Simulation summary

Crystal  System  Theory  Remark  Result
reactant complex of the gas-phase reaction HfCpCl3 + C6H5OH → Hf(OC6H5)Cl3 + CpH  singlet; second reactant: a molecular model of a phenolic hydroxyl; surface modeled: an oxidised carbon mask, or a resist  ωB97M-V//ωB97X-D3(BJ)  not checked against measurements  enthalpy at 298 K relative to the separated reactants -39.2 kJ/mol
a-InGaZnO (In:Ga:Zn = 4:2:3)  O atom (bonded to 3 In and 1 Zn at 2.07 to 2.45 Å), quenched structure 3, no defects  r²SCAN with semicore states  such values missed their lab check; a learned potential made the glass  quadrupole coupling C_Q of ¹⁷O 4.27 MHz
gaseous HfI(NMe2)  name: (dimethylamido)iodohafnium  CCSD(T)//ωB97X-D3(BJ)  not checked against measurements; probably a little low, as the bonds to iodine come out too short  vertical electron affinity 0.52 eV
dehydrated amorphous SiO2 with strained, exposed Si sites and 1.4 free OH/nm²  surface Si atom (bonded to 4 O, and to N of the adsorbate; 1.5 Å below the adsorbate-free surface's top heavy atom) beside intact adsorbed benzotriazole, adsorbate coverage of 0.69 per nm²  r²SCAN+rVV10  one small patch, and a learned potential made the glass; the surface is metastable, as it has a lower form  shortest bond length Si-O 1.69 Å; longest bond length Si-O 1.74 Å; bond length Si-N (to the adsorbate) 1.89 Å
α-Al2O3  Ca dopant on an Al site, spin-polarized, total moment 3 μB at charge state +2 and 2 μB at charge state +1  HISS  the spin is unsure; such values missed their lab check  effective phonon energy (charge +2, along the +2/+1 configuration coordinate) 55 meV; relaxation energy (charge +1, from the geometry of charge +2) 1.92 eV; Huang Rhys factor (charge +1, from the geometry of charge +2) 28; effective phonon energy (charge +1, along the +2/+1 configuration coordinate) 64 meV; emission width at 0 K (electron capture at charge +2) 0.90 eV
MnCl2(10-14) surface  reaction Mn* + 2 Cl* + pyridine(g) → Mn vacancy + MnCl2(py)(g) (py = pyridine) at a top Mn atom (originally bonded to 5 Cl), cell area 1.58 nm²  HSE06-D3(BJ)//r²SCAN+rVV10  not checked against measurements  overall reaction energy per atom removed 1.74 eV
otherwise H-covered Si(001)-2×1  reaction H* + Br* → HBr(g) (recombinative desorption) at the two atoms of one dimer (Si-H and Ge-Br), 2.36 nm² cell  HSE06-D3(BJ)//r²SCAN+rVV10  not checked against measurements  reaction energy (to the separated products) 2.71 eV; reaction energy (to the adsorbed products, before desorption) 2.44 eV; desorption energy of the gaseous product 0.28 eV
polar Pca2₁ HfO2 with cation-site fractions of 12.5% Al and 12.5% Nb  mechanically free, single SQS configuration Hf24Al4Nb4O64, uniform polarization flip, spacer layers turn polar and polar layers turn into spacers  r²SCAN+rVV10  -  mean travel of the anions relative to the cations 0.393 Å; effective charge of an anion over its travel -1.91 e